DFT results

Calculations on TaInSe2 (P-6m2) (+4.5% shear strain between [0001] and [1-100]) with optB88-vdW yield a density of states within about 0.2 eV of the Fermi level of 0.447 states/eV per atom, a mean Fermi velocity of 4.451 10⁵ m/s, an energy relative to the unstrained cell of 0.712 meV/atom and a shear stress of 0.192 GPa.
Calculations on Mo₂Ta (Fmmm, No. 69) with r2SCAN yield a density of states within about 0.2 eV of the Fermi level of 0.492 states/eV per atom and a mean Fermi velocity of 7.606 10⁵ m/s.
Calculations on Cd₂S₂SeSn (Imm2, No. 44) with PBE yield a density of states within about 0.2 eV of the Fermi level of 0.136 states/eV per atom.
Calculations on GeHfSi₃Ti (C2, No. 5) with PBE yield a density of states within about 0.2 eV of the Fermi level of 0.350 states/eV per atom.
With r2SCAN, we obtain for Si₄VW (C2/m, No. 12) (+3% strain along the [010] axis, no transverse cell relaxation) a density of states within about 0.2 eV of the Fermi level of 0.311 states/eV per atom and a uniaxial stress, positive in tension of 9.554 GPa.
With PBEsol, we obtain for Mo₃P₂Ru₃ (Pm, No. 6) a density of states within about 0.2 eV of the Fermi level of 0.715 states/eV per atom.
Calculations on AlCuLa₂ (P4/mmm, No. 123) (-0.5% strain applied along the [001] axis) with PBEsol yield a density of states within about 0.2 eV of the Fermi level of 0.879 states/eV per atom and a mean Fermi velocity of 3.188 10⁵ m/s.
Calculations on C₄Ta₃Ti (Cmmm, No. 65) with PBE yield a density of states within about 0.2 eV of the Fermi level of 0.314 states/eV per atom.
Experiment gives Fe0.5Ni0.5 (alloy, Fm-3m) an ordered moment of 2.54 μB (single crystal, for Fe, 300 K, disordered, neutron scattering). With rSCAN, we obtain for tetrataenite (FeNi) a density of states within about 0.2 eV of the Fermi level of 0.605 states/eV per atom, a mean Fermi velocity of 5.087 10⁵ m/s, a spin polarisation near the Fermi level of -52.84 % and a largest spin moment on one atom of 2.881 μB.
With PBE, we obtain for CuIr (P6̄m2, No. 187) (at the lattice parameters of CoCu) a density of states within about 0.2 eV of the Fermi level of 0.857 states/eV per atom and a mean Fermi velocity of 4.210 10⁵ m/s.
With PBEsol, we obtain for CuNb₂Ru (P4/mmm, No. 123) (-2% strain applied along the [001] axis) a density of states within about 0.2 eV of the Fermi level of 0.799 states/eV per atom, a mean Fermi velocity of 3.062 10⁵ m/s, an energy relative to the unstrained cell of 1.947 meV/atom and a uniaxial stress, positive in tension of -2.113 GPa.
With WC, we obtain for MnFeCo4Ni2 (P3m1) a density of states within about 0.2 eV of the Fermi level of 1.122 states/eV per atom, a spin polarisation near the Fermi level of -30.01 % and a largest spin moment on one atom of 2.385 μB.
Calculations on Nb2Ru4CuAl3 (Amm2) (+1.6% biaxial strain in the (010) plane) with WC yield a density of states within about 0.2 eV of the Fermi level of 0.520 states/eV per atom.
With revPBE, we obtain for AgCoAl (I4mm) a density of states within about 0.2 eV of the Fermi level of 0.478 states/eV per atom.
Calculations on GeNiPtSi (P2₁, No. 4) with r2SCAN yield a density of states within about 0.2 eV of the Fermi level of 0.395 states/eV per atom.
With PBE, we obtain for Be3La2Sb4 (P-6m2) a density of states within about 0.2 eV of the Fermi level of 0.308 states/eV per atom.